According to r²SCAN+rVV10, non-crystalline B-doped Al2O3 (21 cation % B) (remark: a learned potential made the glass) has a harmonic lattice specific heat CV at 100 K of 0.225 J/(g K), a harmonic lattice specific heat CV at 150 K of 0.400 J/(g K), a harmonic lattice specific heat CV at 200 K of 0.558 J/(g K), a harmonic lattice specific heat CV at 250 K of 0.691 J/(g K), a harmonic lattice specific heat CV at 300 K of 0.799 J/(g K) and a harmonic lattice specific heat CV at 400 K of 0.953 J/(g K).